First-principles data

| Compound | Space group | Case | Theory | Surface energy [J/m²] |
|---|---|---|---|---|
| Cu5 Ru1 | C2/m | (100) surface plane, 3.8 Å thick | DFT (PBEsol) | 1.95 |